DFT results

NiY2SiO6 in R-3 by HSE06 hybrid DFT → calculated bandgap energy 5.48 eV
AlB2N3 in Cm, -3% uniaxial strain along [100] by rev-vdW-DF2 → atomic volume 8.5 Å3/atom
Mo2P4TaTi in Pmm2 by r2SCAN+SOC → atomic volume 14.9 Å3/atom
AuGaS2 in R-3m by AK13 → hole eff. mass (directional harmonic avg.) 0.673 m_e
AgGaSeTe in I212121 by r2SCANh → calculated lowest direct bandgap 1.305 eV
C2NV3 in Immm, +1.5% biaxial strain in the (001) plane, other dimensions held by HSE06 hybrid DFT → calculated bandgap energy 0.00 eV
KLiS in P4/nmm by vdW-DF-cx → atomic volume 21.6 Å3/atom
AsBaO6Pd in P312 by SevenNet-0 (machine-learned potential) → minimum optical phonon frequency ω_min at the Γ point (imaginary modes negative) 87.03 cm⁻¹